First-principles data

rev-vdW-DF2 gives a 2D sheet of 2H-WSSe (thickness of 4 layers) (remark: doubtful) a work function Φ of 3.4 eV.
DFT (PBE) gives the (100) surface plane of Pd2LaGe2 (I4/mmm) (6.6 Å thin film) a work function Φ of 3.9 eV.
DFT (r2SCAN) gives the (101) surface plane of CuTh2 (I4/mcm) (8.9 Å thin film) a work function Φ of 3.2 eV.
DFT (PBEsol) predicts that the (10-10) surface of Nb2CN (R-3m) (3.6 Å film) has a work function Φ of 3.5 eV.